With HISS+SOC, we obtain for BaMgOPo (P6₃mc, no. 186) ((0001)-plane biaxial strain: +3%, cell clamped out of plane) a computed minimum vertical band gap of 2.006 eV, a strain-induced change in total energy of 15.54 meV/atom and an average in-plane normal stress (+ tensile, − compressive) of 2.722 GPa.

Calculations on Sn₂CGe (P3m1, no. 156) with HSE06 yield an average DOS within approximately ±0.4 eV of the Fermi level of 0.117 states/eV per atom.

With HSEsol, we obtain for GeAs₂Te₄ (R3̄m, no. 166) a computed energy band gap of 0.46 eV.

Calculations on Zr4Ta4Ag3Au (I4mm) with r2SCAN yield a ρ_calc of 11.62 g/cc, a mean nearest-neighbour (NN) spacing of 2.868 Å, an a of 4.858 Å, a c lattice constant of 19.49 Å, an average distance from Ag to its 14 nearest neighbors of 3.102 Å and an average distance from Au to its 14 nearest neighbors of 3.097 Å.

Calculations on SnGeSiN₄ (Imma, no. 74) with PBEsol yield a heat of formation of -0.20 eV/atom.

Calculations on In₃Al₃P₅Sb (Cm, no. 8) with r2SCAN yield an electron effective mass m* of 0.19 m0.

Calculations on BiCuO4 (Cmmm) (-1% biaxial strain in the (001) plane) with HISS (remark: doubtful: it relaxed to a cell whose proportions differ from the given one's by over 8%; without LO-TO splitting) yield a highest Γ-point phonon frequency of 795 cm-1.

With GFN1-xTB (tight binding), we obtain for Si₃C (P3m1, no. 156) (at a pressure of 9 GPa) a computed energy band gap of 0.00 eV.

Calculations on Pd₅ZnSe (P4/mmm, no. 123) with PBEsol yield a min. optical phonon freq. at Γ (imag. as negative) of 87.38 cm-1.

With HSE06+BSE, we obtain for Mg₄SiGeO₈ (F4̄3m, no. 216) a 589 nm refractive index with excitonic contributions included of 1.807.

With N12, we obtain for RbYRuH₆ (F4̄3m, no. 216) a heat of formation of -0.16 eV/atom.

Calculations on MnNi₂ (Fd3̄m, no. 227) with PET-OMat-S (machine-learned potential) (remark: not the ground state) yield a vL (polycrystal) of 5.462 km/s, an aggregate shear-wave velocity VS of 3.014 km/s and an elastic Debye temperature θD of 434.5 K.

With HSE06, we obtain for Zn₂HfO₄ (Cmmm, no. 65) a min. optical phonon freq. at Γ (imag. as negative) of 75.71 cm-1.

Calculations on Ba₂TaNO₃ (Cmcm, no. 63) with PBEsol yield a polycrystalline shear modulus in the Voigt-Reuss-Hill approximation of 59.65 GPa, an E_Hill of 153.6 GPa, a Poisson's ratio (Voigt–Reuss–Hill average) of 0.287, a vL (polycrystal) of 5.094 km/s and an aggregate shear-wave velocity VS of 2.784 km/s.

Calculations on BeAu2SiS4 (I-4) with PET-OMat-S (machine-learned potential) yield a maximum zone-centre phonon frequency ω_max of the modelled cell of 490.8 cm-1.

Calculations on InGaAl₄P₆ (P3m1, no. 156) with MS0 yield a cell volume per atom of 21.4 Å^3/atom.